Computed values

DFT-r2SCAN predicts that the coincidence interface of Ir(111) with Ti(0001) (matched at 16:13 surface cells, rotated by 13.9°, Ti strained by 2.7% and 2.7%) (remark: an idealized interface; the interface's composition is only metastable) has a r_min(Ir–Ti) across the interface of 2.37 Å.